formula & system & theory & remark & result \\
\hline
Ge-I & V$_{Ge}$-Sn$_{Ge}$ pair, net spin moment: 1 μB for charge -1, 0 μB for charge -2 & HSE & it has rearranged away from the named sites; depends on the cell's size; such energies were too low in their lab check & E$_{em}$^vert (e⁻ capture, initial q = -1) 0.43 eV; vertical photoionisation energy for electron release from charge state -2 0.47 eV; vertical emission energy for radiative capture of a hole by the defect in charge state -2 0.32 eV; optical ionization energy (vertical) for hole detrapping from charge -1 0.36 eV \\
F on O's site in amorphous In-Ga-Zn oxide (In:Ga:Zn = 2:1:3) & at an O site originally bonded to Ga at 1.84 Å, Zn at 2.00 Å, Ga at 2.15 Å, In at 2.18 Å, Fermi level at the conduction band minimum, against ½F2 and ½O2 & HISS & a learned potential made the glass; not checked against measurements; one site in one model & ΔE$_{f}$ (charge +1) -0.29 eV; ΔE$_{f}$ (charge -1) 0.30 eV \\